First-principles data

orthorhombic ZrPd5 (Cmmm), (010) slab, terminated by 2 Pd over ZrPd
functional: r²SCAN
surface energy σ: 1.42 J m⁻²

wurtsalt ZnZrN2 (P3m1), (11-20) surface, ending in ZnZrN2 over ZnZrN2
functional: r²SCAN
surface energy σ: 1.59 J m⁻²

orthorhombic Zr3InC (Cmcm), (011) slab, terminated by Zr over Zr and Zr
functional: r²SCAN
surface energy σ: 1.70 J m⁻²

monoclinic HgC4N3H5Cl2 (P21/m), (011) slab, terminated by half a layer of Hg over H
functional: r2SCAN+rVV10
surface energy σ: 0.20 J m⁻²

tetragonal BiIn3Te2 (I4/mmm), (101) slab, terminated by half a layer of In over Te, In and Bi
functional: r2SCAN+rVV10
surface energy σ: 0.58 J m⁻²

monoclinic CsSbS2 (P21/c), (010) slab, terminated by S over Sb
functional: r2SCAN+rVV10
surface energy σ: 0.32 J m⁻²

MoIr3 (P63/mmc), (10-11) surface, ending in MoIr over 2 Ir
functional: r²SCAN
surface energy σ: 3.25 J m⁻²

monoclinic CuGaTeSe (Cc), (010) slab, terminated by GaTeSe over Cu
functional: r2SCAN+rVV10
surface energy σ: 0.52 J m⁻²